Crystal  Symmetry  Case  Method  Remark  Result
gas-phase dissociation CuH(dmap)⁺ (rearranged) → CuH⁺ + dmap  -  dmap: 1-dimethylamino-2-propoxo  ωB97M-V//ωB97X-D3(BJ)  not checked against measurements  dissociation energy at 0 K 6.86 eV
BaTiO3 with the perovskite structure  -  orthorhombic Amm2 film, (110) epitaxy, isotropic in-plane strain -2%, pseudocubic b ≥ a  PBEsol  the same calculation in r2SCAN+rVV10 missed its lab check; the cell is polar, so this may be a frozen ferroelectric's response; r2SCAN+rVV10 missed a lab check of how strain shifts anatase's soft mode  soft-mode frequency along a 188 cm-1; soft-mode frequency along b 188 cm-1; soft-mode frequency along c 106 cm-1; soft-mode share of the ionic permittivity along a 0.15; soft-mode share of the ionic permittivity along b 0.15; soft-mode share of the ionic permittivity along c 0.99
the gas-phase dissociative ionization e⁻ + Mg(OEt)2 → Mg(OEt) + OEt⁺ (rearranged) + 2 e⁻  -  -  PBE0-D3(BJ)//ωB97X-D3(BJ)  not checked against measurements  thermochemical threshold energy at 0 K 10.12 eV
B19 MoIr  Pmma  r2SCAN structure, axes b < a < c  PBEsol  -  product ρλ of resistivity and mean free path (constant mean free path, along a) 6.33 ×10⁻¹⁶ Ω m²; product ρλ of resistivity and mean free path (constant mean free path, along b) 6.18 ×10⁻¹⁶ Ω m²; product ρλ of resistivity and mean free path (constant mean free path, along c) 8.39 ×10⁻¹⁶ Ω m²; product ρλ of resistivity and mean free path (constant mean free path, from the conductivity's mean over directions) 6.83 ×10⁻¹⁶ Ω m²
reaction Mo(cyclo[CCHCHCHCHCH])* → Mo* + cyclo[CCHCHCHCHCH]* on Si-terminated tetragonal MoSi2(112)  -  -  rev-vdW-DF2  this method puts whole depositions too far uphill  reaction energy (each species adsorbed separately) 1.58 eV
bilayer of α-In2Se3-type Ga2S3 (fourfold side up) on α-In2Se3-type Ga2S3 (fourfold side down) in AbBcA CaBbC stacking  -  stacking written from the bottom layer up, anion sites capitalized  rev-vdW-DF2 with spin-orbit coupling  not checked against measurements  valence band maximum relative to the vacuum above (at 0.31 of the way from Γ to M) -5.519 eV; share of the valence band maximum on layer 1 from the bottom 50 %; share of the valence band maximum on layer 2 from the bottom 50 %; conduction band minimum relative to the vacuum above (at Γ) -3.985 eV; share of the conduction band minimum on layer 1 from the bottom 50 %; share of the conduction band minimum on layer 2 from the bottom 50 %
O vacancy near the Al2O3/As-terminated In0.5Ga0.5As(001) interface  -  4.1 Å into the amorphous Al2O3 from interface 1, the upper As-terminated (001) face of In0.5Ga0.5As against Al2O3, at a site bonded to 3 Al, Fermi level at the VBM of In0.5Ga0.5As, against O2 molecules  HSE06  one site in one model; not converged with the cell's size; not checked against measurements  formation energy (charge 0) 6.12 eV
wz-GaN with a cation-site B concentration of 4.17%  -  (0001) film, equibiaxial strain +1%, one SQS realization, cell contents Ga46B2N48  PBEsol  not checked against measurements  lattice constant a 3.187 Å; lattice constant c 5.120 Å
F-precovered Mo(110) (7.1 × 10¹⁴ F cm⁻²): H2* → 2 H*  -  A = 1.12 nm²  rev-vdW-DF2  this method missed its lab check on clean surfaces' barriers; the saddle has no imaginary mode on a rigid slab; the saddle is mainly another motion than the bond's breaking  reverse activation barrier from the separately adsorbed products 0.87 eV; energy of the transition state relative to the gas-phase reactant -0.02 eV; energy of the transition state less that on the clean surface, both relative to the gas 0.32 eV
shorted FeCAP made of (001)-oriented Pca21 Hf0.5Zr0.5O2 and Ni(110) electrodes  -  8 cation planes thick, ordered alloy, fcc Ni strained to fit the film, abrupt single-domain model, polarization counted from cubic fluorite, at the interface that the polarization points toward  r2SCAN+rVV10  not checked against measurements; the film reconstructed here  areal density of contacts from the film's O to the electrode's Ni 7.6 per nm²; shortest length of contacts from the film's O to the electrode's Ni 1.96 Å; mean length of contacts from the film's O to the electrode's Ni 1.99 Å; areal density of contacts from the film's Zr to the electrode's Ni 13.3 per nm²; shortest length of contacts from the film's Zr to the electrode's Ni 2.45 Å; mean length of contacts from the film's Zr to the electrode's Ni 2.94 Å
Ru(0001) (clean surface)  -  ordered monolayer of the amine C12H27N (R-NH2 → RNH2*, R = dodecyl)  optB88-vdW on rev-vdW-DF2 geometries  not checked against measurements; a small difference, which magnifies errors  reaction energy per added molecule (on going from 3.97 to 4.54 per nm², negative if favourable) -1.8 eV; reaction energy per added molecule (on going from 4.54 to 5.29 per nm², negative if favourable) -1.8 eV
AlBrI3 surface species on an Al3Ti(110) slab with aluminum termination  -  -  r2SCAN+rVV10//rev-vdW-DF2  the same calculation in rev-vdW-DF2 missed its lab check  formation energy (against Al(s), HBr(g), HI(g) and H2(g)) -5.94 eV
gaseous OsO2Cl2  -  name: dichlorodioxoosmium  binary-encounter-Bethe (BEB) theory on Hartree-Fock orbitals with an ωB97M-V threshold  not checked against measurements; Hartree-Fock's electronic state may differ from DFT's  electron-impact ionization rate coefficient (Maxwellian electrons, kT = 2 eV) 1.4e-16 m³/s; electron-impact ionization rate coefficient (Maxwellian electrons, kT = 3 eV) 1.4e-15 m³/s; electron-impact ionization rate coefficient (Maxwellian electrons, kT = 5 eV) 1.1e-14 m³/s; electron-impact ionization rate coefficient (Maxwellian electrons, kT = 10 eV) 7e-14 m³/s
CHNH* → CNH* + H* on Al/Co-terminated CoAl(110)  -  -  rev-vdW-DF2  -  C-H distance in the transition state (breaking bond) 1.46 Å; magnitude of the transition state's imaginary frequency (rigid slab) 645 cm-1; net Bader charge on the adsorbate in the transition state -1.36 e; zero-point correction to the forward barrier -0.15 eV
CF3/c-TaN(100), clean surface, distorted  -  coverage 0.65 per nm², reacted: split into CF2 (on Ta) and F (on Ta), 1 C-F bond opened  vdW-DF2  the same calculation in r2SCAN+rVV10 missed its lab check; the thin slab distorts; the surface is metastable, as it has a lower form; other products may be lower  reactive adsorption energy from the gas (negative if exothermic) -4.45 eV
amorphous 5:1:3 indium-gallium-zinc oxide  -  O atom (bonded to 2 In and 2 Zn; 3.22 Å from the defect) at an O vacancy holding one H (charge -1; as H on metal; the missing O was bonded to 1 Ga and 2 Zn; nearest metals Zn at 2.0 Å, Zn at 2.0 Å, Ga at 2.1 Å, In at 2.6 Å and Ga at 3.3 Å)  HSE06 on r2SCAN geometries  such values missed their lab check; a learned potential made the glass; metals trap two of the electrons, and in HSE06 such forms are almost never as stable as charge +1; the sign means little, as η is near 1  quadrupole coupling C_Q of ¹⁷O -2.12 MHz
one Re atom on a free-standing 1H-MoSe2 sheet with an isolated Mo vacancy  -  -  RPBE on r2SCAN+rVV10 geometries  the same calculation in r2SCAN+rVV10 missed its lab check  energy relative to an adatom on the pristine sheet (at its deepest site) -10.30 eV
clean Pd(110) surface after uptake of 7.0 Cl atoms/nm²  -  cell area 0.86 nm²  r2SCAN+rVV10  from a provisional projection; its electronic state is in doubt; r2SCAN+rVV10's magnetism here may be an artefact  mean Cl-Pd ICOHP (added Cl bonded to 2 Pd) -1.94 eV; mean Cl-Pd bond order ICOBI (added Cl bonded to 2 Pd) 0.29
surface reaction CH3C(ads) → CH3(ads) + C(ads) on Ni-terminated δ-Ni2Si(100) (indexed with b < a < c)  -  -  optB88-vdW//rev-vdW-DF2  the same calculation in rev-vdW-DF2 missed its lab check  activation barrier from the adsorbed reactant 1.27 eV
polar orthorhombic (Pca21) HfO2 with Te on 6.25% of the cation sites  -  stress-free, one quasi-random Hf30Te2O64 cell, single domain, axis 1 the long one and 3 along the polarization as counted from fluorite  PBEsol  not checked against measurements  elastic constant C11 372 GPa; elastic constant C22 379 GPa; elastic constant C33 373 GPa; elastic constant C23 128 GPa; elastic constant C13 117 GPa; elastic constant C12 150 GPa
aqueous-phase scission of the yttrium–oxygen bond in YCl2(H2O)-OY(OH)2(H2O) (a molecular model for Y2O3) by the HF2⁻ ion  -  3 additional explicit water molecules, 1 M etchant, pathway in which the metal first binds the incoming group  ωB97M-V/SMD//B3LYP-D4  this method missed its lab check; includes the metal's uptake of water; the metal may hold too few waters; forms with a further bridge, which can be much lower, were left out  electronic energy of the third intermediate relative to the separated reactants (with the bond whole and a new group other than water on the metal) -214.2 kJ/mol; electronic energy of the fourth transition state relative to the separated reactants (Y-O breaks) -196.3 kJ/mol; electronic energy of the product complex relative to the separated reactants -216.3 kJ/mol
Ru ad-cluster of 2 atoms on Si(110) with full H termination, one H to each top Si atom  -  most stable structure found, including reactions with the surface  r2SCAN+rVV10  this method missed its lab check; it reacts with the surface, and a lower structure may well be missing  binding energy per atom against isolated adatoms (positive if bound) 0.55 eV; energy per atom relative to the bulk metal 1.63 eV; binding energy per atom against free atoms (positive if bound) 5.04 eV
bare, unpassivated (0001) surface of the α polymorph of Al2O3  -  C atom (in C3H9Si; bonded to 3 H and Si; one of 3 alike) of the adsorbed product of the step SiMe3(NMe2) → SiMe3* + NMe2*, at a coverage of 0.73/nm²  r2SCAN+rVV10  the product may have lower forms  bond length C-H 1.09 Å; bond length C-Si 1.86 Å; height above the adsorbate-free surface's top heavy atom 2.5 Å
the gas-phase ion-pair formation e⁻ + MoCp2F2 → MoCpF2⁺ + Cp⁻ + e⁻  -  -  B2GP-PLYP-D3(BJ)//ωB97X-D3(BJ)  not checked against measurements; a ground state's spin is unsure  thermochemical threshold energy at 0 K 8.10 eV
CH3NH* → CH2NH* + H* on Ni/Si-terminated NiSi(111)  -  -  RPBE//rev-vdW-DF2  not checked against measurements  reaction energy (each species adsorbed separately) -0.20 eV
bare (110) face of tungsten  -  reaction HfCp2Cl2 → HfC10H8Cl* + H* + H* + Cl* (in which further bonds part too; HfCp2Cl2 = dichlorobis(cyclopentadienyl)hafnium), supercell area of 1.13 nm²  RPBE//r2SCAN+rVV10  not checked against measurements; other bonds change too  reaction energy (from the separated reactants to the adsorbed products, with the surface annealed) -2.74 eV
gaseous InMe3(SMe2)⁻  -  doublet, in loosely held pieces, anion of: (dimethyl sulfide)trimethylindium  ωB97X-D3(BJ)  the ion is at best metastable  shortest In-C distance 2.234 Å; In-S distance 5.035 Å
ScCu4In  F-43m, no. 216  structure optimized with r2SCAN  r2SCAN + SOC  -  mean Fermi velocity 4.48 ×10⁵ m/s
decomposition of surface-bound CHOH to surface-bound HCO and hydrogen adatom on Cu(111)  -  -  RPBE//rev-vdW-DF2  -  activation barrier from the adsorbed reactant 0.67 eV
third intermediate in the aqueous cleavage of the Si-N bond of Si(OH)2-NH in the ring Si(OH)2NH(SiH2NH)3 (a cluster model of silicon nitride) by HF2⁻  -  3 further explicit waters, etchant at 1 mol/L, associative path; at this point: adduct  ωB97M-V/SMD//B3LYP-D4  -  Si-N Wiberg bond order (bond to the leaving group) 0.40; intrinsic atomic orbital charge on the central Si 1.84 e; intrinsic atomic orbital charge on the leaving N -0.94 e; Si-F Wiberg bond order (new bond) 0.48
nitrogen-on-oxygen substitutional defect in InGaZnO4 (amorphous)  -  where the host O had bonds of 1.96 Å to Zn and 2.03 and 2.08 Å to In, Fermi level at the bottom of the conduction band, with respect to 1/2 N2 and 1/2 O2  DD-PBE0  a learned potential made the glass; not checked against measurements, and a related check on crystals missed; one site in one model  formation energy (charge +1) 6.26 eV; formation energy (charge -1) 3.84 eV
amorphous 5:1:6 indium-gallium-zinc oxide  -  In atom (bonded to 5 O; 3.52 Å from the defect) at an O vacancy holding one H (charge -1; as H on metal; the missing O was bonded to 1 In, 1 Ga and 1 Zn; nearest metals Ga at 1.6 Å, In at 2.2 Å, Zn at 2.9 Å, In at 3.3 Å and In at 3.5 Å)  LAK on r2SCAN geometries  such values missed their lab check, which had only other elements; a learned potential made the glass; it may ionize in a larger cell; metals trap two of the electrons, and in HSE06 such forms are almost never as stable as charge +1  quadrupole coupling C_Q of ¹¹⁵In -215 MHz